Calculated properties

With r2SCAN molecular dynamics, we obtain for the recoil ejection of SiHF from the surface of Si0.5Ge0.5(100)(2×1) with one H at each end of every dimer, after taking up 0.8 × 10¹⁴ HF/cm² (recoil: 7.019 eV to whole SiHF, direction: outward normal, Si-Si bonds to surface: 2, depth of group's Si below highest atom: 1.47 Å, cell: 1.22 nm², temperature: 0 K, one trajectory) a Δz of SiHF at 151.3 fs of 3.51 Å.